TiSiC2 (#156), ordered, space group P3m1, 25% unlike pairs
functional: MACE-MPA-0 (machine-learned potential)
volume: 11.9 Å³ per atom

Pb2ZrTiO6 (#107)
functional: PW91
remark: doubtful: it includes the strain energy of another functional's geometry
energy of formation: -2.40 eV per atom